First-principles data

[r2SCAN] Ba4Ge5Si2 in P2/m: reflectance (450 nm) = 43 %, reflectance (550 nm) = 45 %, reflectance (633 nm) = 43 %, reflectance (650 nm) = 43 %
[r2SCAN] NaKSeO4 in I-4, #82: quadrupole coupling size (Na) = 1.64 MHz, highest NQR line (Na) = 0.820 MHz, field gradient Vzz (Se) = -0.063 ×10²¹ V/m², field gradient's asymmetry (Se) = 0.00, field gradient Vzz (O) = 16.9 ×10²¹ V/m², field gradient's asymmetry (O) = 0.02
[r2SCAN] HfTiW14 in Cmmm: mean Bader charge (Hf) = 1.21 e, mean Bader charge (Ti) = 1.27 e, mean Bader charge (W) = -0.18 e
[r2SCAN] VMn2S4 in P-1, #2: shear modulus = 40.6 GPa, Young's modulus = 101 GPa, Poisson ratio = 0.25, density = 3.92 g/cm³, hydrostatic bulk modulus = 62.9 GPa, universal anisotropy index = 0.66
[r2SCAN] Am6YO12 in R-3, #148: nearest neighbours (Am–O) = 2.25 Å, nearest neighbours (Y–O) = 2.25 Å
[r²SCAN shifted to the HSE06 gap] PaLi2S3 in C2/m, #12: refractive index at long wavelengths = 2.30, electronic permittivity = 5.30, refractive index at 589 nm = 2.48, birefringence at long wavelengths = 0.102, birefringence at 589 nm = 0.237, onset of direct absorption at 1 per μm = 1.96 eV
[r2SCAN] Ga2Zn9Sr3 in Immm, #71: width of hyperbolic range = 0.00 eV, mean interband ε2 from 800 to 2500 nm = 53
[r²SCAN+rVV10] V2NbTe6 in C2/m, #12: states at Fermi level with spin-orbit coupling = 0.45 per eV per atom
[r2SCAN] Sn3FeV12 in Pmmm, #47: mean Bader charge (V) = 0.41 e, mean Bader charge (Fe) = -1.20 e, mean Bader charge (Sn) = -1.23 e
[r2SCAN] MoSc3 in Pnma, #62: mean Bader charge (Sc) = 1.17 e, mean Bader charge (Mo) = -3.50 e
[r2SCAN] monoclinic yttrium oxide: distance to the next valence band = 0.00 eV
[r2SCAN] Ag2Ca2Ge in C2/c, #15: states at the Fermi level = 0.19 per eV per atom